Simulation summary

Mg3GaO (space group Pm-3m)
functional: DFT (PBEsol)
phonon-limited resistivity at 300 K: 12 μΩ cm

Nb2C (space group P-3m1)
functional: hybrid DFT (HSE06)
density of states within about 0.4 eV of the Fermi level: 0.268 states/eV per atom